Computed values

compound	space group	theory	screening parameter μ [Å⁻¹]
BeCO3	P4122	a fit to the RPA's screening (on r2SCAN's bands)	1.43
monoclinic HgTlSeS	C2, monoclinic	a fit to the RPA's screening (on r2SCAN's bands)	1.18
rock-salt BaS	Fm-3m, cubic	a fit to the RPA's screening (on r2SCAN's bands)	1.23
Ca2BCN	Cm	a fit to the RPA's screening (on r2SCAN's bands)	1.34
rhombohedral cesium potassium silver phosphide (CsK2Ag3P2)	R-3m, rhombohedral	a fit to the RPA's screening (on r2SCAN's bands)	1.19
cubic magnesium iodide (MgI2)	Fd-3m, cubic	a fit to the RPA's screening (on r2SCAN's bands)	1.17
orthorhombic ordered K0.5Na0.5C	Pnma, orthorhombic	a fit to the RPA's screening (on r2SCAN's bands)	1.26
rhombohedral ordered RbK2Sb0.5P0.5	R-3m, rhombohedral	a fit to the RPA's screening (on r2SCAN's bands)	1.09
orthorhombic potassium thallium chloride (K2TlCl3)	Cmcm, orthorhombic	a fit to the RPA's screening (on r2SCAN's bands)	1.21
chalcopyrite AlCuSe2	-	a fit to the RPA's screening (on r2SCAN's bands)	1.22
tetragonal cesium magnesium hydride (Cs2MgH4)	I4/mmm, tetragonal	a fit to the RPA's screening (on r2SCAN's bands)	1.19
KH	Fm-3m	a fit to the RPA's screening (on r2SCAN's bands)	1.15